Task: estimate the r2SCAN meta-GGA result for N(i) in cubic scandia (remark: the guest may have taken a host atom's site).
Answer: QTAIM charge of the N atom with the defect in the -3 charge state -1.71 e

Task: estimate the r2SCAN meta-GGA result for interstitial N in InAl3As4 [P-43m] (an ordered alloy) (remark: this charge state isn't settled).
Answer: QTAIM charge of the N atom with the defect in the +1 charge state -1.72 e